Calculations on Si5C3 in Pm, No. 6 (ε = +2% along [100], all other strain components zero) with DFT (r2SCAN) yield a nearest-neighbor distance averaged over all atoms of 1.852 angstrom, a minimum distance from Si to its nearest neighbors of 1.852 angstrom and a maximum first-shell Si–neighbour separation r_max of 2.094 angstrom.
With DFT (PBE), we obtain for Al2TaTi in P4/mmm, No. 123 a lowest zone-center optical phonon frequency (negative if imaginary) of 128.6 cm⁻¹.
With DFT (r2SCAN), we obtain for ThGa2 in P6/mmm (+0.75% biaxial strain in the (0001) plane) a lowest zone-center optical phonon frequency (negative if imaginary) of 30.72 cm⁻¹.
Calculations on MoVN2 in P4/mmm, No. 123 (external pressure of 9 GPa) with revTPSS yield a near-Fermi-level density of states (DOS, window half-width ≈ 0.2 eV) of 0.728 states/eV per atom and a degree of spin polarisation around EF of 14.21 %.